DFT results

## rhombohedral Ga₃In₂P₃As₂ in R3m
r2SCAN results
E_f: -0.4 eV per atom

## tetragonal NbTi₂Si₂ in P4/mbm
SevenNet-l3i5 (machine-learned potential) results
remark: without LO-TO splitting
highest Γ-point phonon frequency: 453 cm⁻¹

## monoclinic AlWS₄ in C2/m
SevenNet-0 (machine-learned potential) results
E_f: -0.7 eV per atom

## cubic SnIrHfLi in F4̄3m
LDA results
softest optical mode frequency at q = 0 (negative if unstable): 156.4 cm⁻¹

## trigonal AlGaInN₃ in P3m1, at 10 GPa
LDA results
average volume per atom: 11 Å³ per atom

## rhombohedral PbPdF₆ in R3̄, -1% biaxial strain parallel to (0001)
PBEsol results
static relative permittivity: 10

## trigonal Hf₃Se₄Te₂ in P3̄m1
rev-vdW-DF2 results
mean density of states in a window of roughly ±0.2 eV centred on E_F: 0.216 states/eV per atom

## monoclinic SnPb₂MgS₄ in C2/m
HSE06 results
calculated smallest valence-to-conduction band gap at the same k-point: 1.119 eV

## KAsF4 in C2, +1.5% biaxial strain in the (001) plane, other dimensions held
r²SCAN+D3(BJ)-ATM results
softest optical mode frequency at q = 0 (negative if unstable): 89.83 cm⁻¹
ε_∞ (isotropic average): 2.128
directionally averaged long-wavelength refractive index: 1.459

## monoclinic Pt₃TeSOSe₃ in Cm
PBEsol results
remark: doubtful: it includes the strain energy of another functional's geometry
E_f: -0.3 eV per atom

## rhombohedral Sn₃TeSe₅ in R3, -0.75% biaxial strain parallel to (0001)
r²SCAN+rVV10 results
elastic strain energy: 1.179 meV/atom
mean in-plane stress (negative in compression): -0.934 GPa

## tetragonal Zn₂MnBa₂Sb₂O₂ in I4/mmm
r2SCAN results
remark: without LO-TO splitting
highest Γ-point phonon frequency: 345 cm⁻¹

## L12 Pt₃Fe, -0.8% biaxial strain parallel to (001)
PET-OMat-S (machine-learned potential) results
remark: not the ground state; without LO-TO splitting
highest Γ-point phonon frequency: 185 cm⁻¹

## orthorhombic ordered Mg₀.₅Hg₀.₅S in Pmc2₁
HSE06 results
hole effective mass (harmonic mean over directions): 0.580 m₀

## Ge3P4 in P-43m
PBEsol results
average volume per atom: 20 Å³ per atom

## Hf2ZrTi3N6 in C2/m, at 3 GPa
r2SCAN results
average volume per atom: 11 Å³ per atom

## tetragonal NiRh₅ in P4/mmm
vdW-DF2 results
mean density of states in a window of roughly ±0.4 eV centred on E_F: 1.828 states/eV per atom

## rhombohedral PtCoSi₄ in R3̄m
PET-OMat-S (machine-learned potential) results
C44: 46.96 GPa
polycrystalline Poisson's ratio ν (Hill average): 0.368
polycrystalline longitudinal sound velocity: 5.684 km/s
transverse elastic wave velocity in the polycrystal: 2.600 km/s
Debye temperature derived from elastic moduli: 358.1 K

## L12 Mn₃Ge, +2.4% strain along [001], no Poisson relaxation
LDA results
net spin moment: 1.8 μB per atom
measured: unstrained Mn3Ge (D0_22, I4/mmm): saturation moment per atom 0.23 μB (298 K, composition Mn3.4Ge)

## orthorhombic AuYOSe in Cmme
rMS-RPBEl results
electron band mass: 0.78 m₀

## Sc2AgGa in Fm-3m
PET-MAD-S 1.6 (machine-learned potential) results
E_f: -0.5 eV per atom

## orthorhombic Al₃GaSb₃As in Pmm2
PBE0-1/3 results
calculated smallest valence-to-conduction band gap at the same k-point: 2.373 eV

## hexagonal AlZnV₄C₂ in P6̄m2
HSE06 results
mean density of states in a window of roughly ±0.2 eV centred on E_F: 0.450 states/eV per atom

## orthorhombic YSO in Cmce
PBEsol results
static relative permittivity: 15

## rhombohedral ZnGeSe₂ in R3m
HSE06 results
calculated band-gap energy: 1.6 eV

## tetragonal ordered Sn₀.₈Ge₀.₂Te in I4, shear strain of +1.12% between the [100] and [001] directions
r2SCAN results
mean nearest-neighbor separation: 2.969 Å
d_min(Ge–first shell): 2.797 Å
largest Ge–ligand distance in the first coordination shell: 3.264 Å

## orthorhombic CdRh₂Pt in Cmmm, constrained to the PtRh₂Zn lattice
PBEsol results
remark: without LO-TO splitting
highest Γ-point phonon frequency: 287 cm⁻¹

## rhombohedral Ba₂NaKBr₆ in R3
PBEsol results
static relative permittivity: 6

## monoclinic Bi₃Ni₂Fe₂Zr₄Sb in C2
r2SCAN results
softest optical mode frequency at q = 0 (negative if unstable): 73.43 cm⁻¹

## trigonal Mo₃TiS₅Se₃ in P3m1, constrained to the TiSn₃S₅Se₃ lattice
r²SCAN+rVV10 results
mean density of states in a window of roughly ±0.4 eV centred on E_F: 0.604 states/eV per atom
spin polarisation in the vicinity of the Fermi level: 46.87 %
maximum local spin moment: 1.758 μ_B

## tetragonal Sn₂ZnCdSb₄ in I4̄, at 4.5 GPa
PET-OMat-S (machine-learned potential) results
remark: without LO-TO splitting
highest Γ-point phonon frequency: 209 cm⁻¹

## orthorhombic SnHfO₄ in Cmmm
r²SCAN+D3(BJ)-ATM results
average volume per atom: 12 Å³ per atom